orthorhombic TiRh$_{5}$ in Cmmm, orthorhombic (at 5 GPa) was studied in DFT-r2SCAN (remark: without LO-TO splitting), where its top zone-centre optical mode equals 268 cm^-1. Pt3TeSSe4 in P3m1 (+2% biaxial strain in the (0001) plane) was studied in rVV10 (remark: without LO-TO splitting), where its top zone-centre optical mode equals 261 cm^-1. KCoO2 in P4/nmm (-2% biaxial strain in the (001) plane) was studied in B3LYP (remark: not the ground state; without LO-TO splitting), where its top zone-centre optical mode equals 781 cm^-1. Within DFT-r2SCAN, monoclinic Zn$_{3}$PdAg in C2/c, monoclinic (constrained to the Ni$_{3}$PdAg lattice) (remark: without LO-TO splitting) is found to have a top zone-centre optical mode of 278 cm^-1. Within DFT-r2SCAN, monoclinic Cd$_{2}$Zn$_{2}$S$_{3}$Se in Pm, monoclinic (constrained to the Mg$_{2}$Zn$_{2}$S$_{3}$Se lattice) (remark: without LO-TO splitting) is found to have a top zone-centre optical mode of 337 cm^-1. Within MACE-MPA-0+D3(BJ) (machine-learned potential), trigonal Ag$_{2}$TeI$_{6}$ in P$\bar{3}$1m, trigonal (remark: without LO-TO splitting) is found to have a top zone-centre optical mode of 152 cm^-1. GaB4As3PSb in P1 (-0.8% uniaxial strain along [100]) was studied in DFT-PBEsol (remark: without LO-TO splitting), where its top zone-centre optical mode equals 702 cm^-1. Within DFT-PBEsol, tetragonal KLiO in P4/nmm, tetragonal (remark: without LO-TO splitting) is found to have a top zone-centre optical mode of 551 cm^-1.